DFT results

compound; space group; case; functional; remark; E_form [eV per atom]
TiPtSi; F-43m; -; DFT-r2SCAN; -; -1.04
GeSb2Se2Te2; -; two-dimensional crystal; DFT (LDA); -; -0.12
PbSn; R-3m; -; DFT-PBEsol; -; 0.01
ordered Sc0.6In0.2Ga0.2N; I4mm; -; DFT-PBEsol; -; -1.20
Ca3LaPb8; P-4m2; -; DFT-PBE; -; -0.23
SnGe5; P21; -; LAK; doubtful: it includes the strain energy of another functional's geometry; 0.29
CuCo2S4; Fd-3m; -; SevenNet-0 (machine-learned potential); -; -0.43
TiSiO4; Cc; -; DFT (LDA); doubtful: it includes the strain energy of another functional's geometry; -3.10
InScO3; R3c; -; MACE-MPA-0 (machine-learned potential); -; -2.68
BiScO3; R3c; -; WC; -; -2.58
SnGe3S4; Cmmm; -; DFT-PBE; -; -0.24
Mo6FeCo6; R-3m; -; DFT-PBE; -; -0.04
PtCoNi2Ge2Si2; Pm; -; DFT (LDA); doubtful: it includes the strain energy of another functional's geometry; -0.50
ordered InP0.25As0.75; Pmm2; -; WC; doubtful: it includes the strain energy of another functional's geometry; -0.20
Ba2SrCaTi4O12; I4/mmm; -; DFT (LDA); -; -3.51
LiPtCrF6; P-31c; -; PBE+U; -; -2.37
NaMgAs; P4/nmm; -; revPBE; -; -0.64
LiAgF2; Pmn21; -; PET-MAD-S 1.6+D3(BJ) (machine-learned potential); -; -2.13
Hf2ZrSiO8; P-4m2; -; DFT-PBE; doubtful: it includes the strain energy of another functional's geometry; -2.99
AuInSe2; P3m1; -; revPBE; doubtful: it includes the strain energy of another functional's geometry; -0.27
MnZnTe2; P-6m2; -; MACE-MPA-0 (machine-learned potential); -; -0.18
Fe3CoPd4Ni4; Pmm2; -; MACE-MPA-0 (machine-learned potential); -; -0.04
BiCoO2S; P4mm; -; DFT-PBE; doubtful; -0.72
Al2SiGeO7; Cm; -; MACE-MPA-0+D3(BJ) (machine-learned potential); -; -2.77